Computed values

Q: What does PBE0-D3(BJ)/SMD//B3LYP-D4 give for the aqueous cleavage of the Si-O bond of Si(OH)3-OB(OH)3⁻ (a cluster model of borosilicate glass) by HF with H3O⁺ (3 further explicit waters, etchant at 1 mol/L, its parts already together, associative path) (remark: this method missed its lab check)?
A: The G_rel of the reactant complex (RC) at 25 °C, with the infinitely separated reactants set to zero is -40.1 kJ mol⁻¹, the G(TS1) − G(separated reactants) for Si–F formation at 25 °C is 13.8 kJ mol⁻¹, the relative Gibbs energy of intermediate 1 (adduct, 25 °C, separated reactants = 0) is 1.1 kJ mol⁻¹, the ΔG(IM2) relative to isolated reactants (adduct, T = 25 °C) is -6.9 kJ mol⁻¹, the ΔG(separated reactants → H-transfer TS3) at 25 °C is 0.2 kJ mol⁻¹ and the Int3 adduct free energy vs. free reactants (25 °C) is -4.1 kJ mol⁻¹.

Task: estimate the DLPNO-CCSD(T)/CBS//B3LYP-D4 plus ωB97M-V/SMD solvation result for the aqueous cleavage of the Si-O bond of SiH2(OH)-OSiH3 (a cluster model of hydrogen silsesquioxane) by acid hydrolysis with H3O⁺ (associative pathway, 3 additional explicit waters, etchant concentration 1 mol/L) (remark: this method missed its lab check; probably too high, as the hydronium must stay beside the bond).
Answer: G_rel of the reactant complex (RC) at 25 °C, with the infinitely separated reactants set to zero 34.9 kJ mol⁻¹, free energy ΔG of the reaction intermediate referenced to infinitely separated reactants (adduct, 25 °C) 83.2 kJ mol⁻¹ and relative Gibbs energy of the post-reaction complex (25 °C, separated reactants as zero) 57.2 kJ mol⁻¹

Task: estimate the ωB97M-V/C-PCM//B3LYP-D4 result for the aqueous cleavage of the Sn-O bond of Sn(OH)3-OIn(OH)2(H2O) (a cluster model of an oxide of In, Ga, Zn or Sn, such as IGZO or ITO) by oxalic acid (3 additional explicit water molecules, 1 M etchant, pathway in which the metal first binds the incoming group) (remark: this method missed its lab check; includes the metal's uptake of water; the metal may hold too few waters; forms with a further bridge, which can be much lower, were left out).
Answer: G_rel of the reactant complex (RC) at 25 °C, with the infinitely separated reactants set to zero 1.9 kJ mol⁻¹, ΔG(INT) relative to isolated reactants (bond unbroken, new metal-bound group other than H₂O, T = 25 °C) -63.9 kJ mol⁻¹, G_rel(TS2) at 25 °C (Sn–O bond rupture, isolated reactants = 0) 11.0 kJ mol⁻¹ and relative Gibbs energy of the post-reaction complex (25 °C, separated reactants as zero) -2.0 kJ mol⁻¹

Q: What does r2SCAN-D4/SMD//B3LYP-D4 give for aqueous Al-O scission with HF₂⁻ as the etching species (AlF₂(H₂O)-OAl(OH)₂(H₂O) cluster for Al₂O₃) (3 additional explicit water molecules, 1 M etchant, pathway in which the metal first binds the incoming group) (remark: this method missed its lab check; includes the metal's uptake of water; the metal may hold too few waters; forms with a further bridge, which can be much lower, were left out)?
A: The G_rel of the reactant complex (RC) at 25 °C, with the infinitely separated reactants set to zero is -29.6 kJ mol⁻¹, the G(TS1) − G(separated reactants) for Al–F formation at 25 °C is -16.2 kJ mol⁻¹, the free-energy difference at 25 °C (first intermediate, with the bond intact and a non-water entering group attached to the metal, minus separated reactants) is -63.7 kJ mol⁻¹, the G(TS2) − G(separated reactants) for the Al–F bond-forming and H-transfer step at 25 °C is -38.9 kJ mol⁻¹, the relative Gibbs energy ΔG of INT2 (bond uncleaved, incoming non-water group bound to the metal, 25 °C, separated reactants as zero) is -75.6 kJ mol⁻¹ and the free energy at 25 °C of the third activated complex (cleavage of the Al-O bond) with the separated reactants taken as zero is -47.6 kJ mol⁻¹.